Simulation summary

optB86b-vdW run on BiAlO₃ (space group Pnma) finished: magnetization M = 0.00 Bohr magnetons per atom
r2SCAN meta-GGA run on ZrNbMn₃Si (space group P-3m1) finished: magnetization M = 0.30 Bohr magnetons per atom
r2SCAN+rVV10 run on NiCo₃S₄ (space group P-3m1) finished: magnetization M = 0.00 Bohr magnetons per atom
r2SCAN meta-GGA run on Sc₄N (space group P4/mmm) finished: magnetization M = 0.48 Bohr magnetons per atom
r2SCAN+rVV10 run on Mg5Be7As8 (space group P-42m) finished: magnetization M = 0.00 Bohr magnetons per atom
r2SCAN meta-GGA run on ThScZrP₂ON (space group R3m) finished: magnetization M = 0.00 Bohr magnetons per atom
r2SCAN meta-GGA run on FeCoAg₂ (space group P4/mmm) (remark: the magnetic order is undecided) finished: magnetization M = 0.00 Bohr magnetons per atom
r2SCAN+rVV10 run on MgHfPt2Sb2 (space group I-42d) finished: magnetization M = 0.00 Bohr magnetons per atom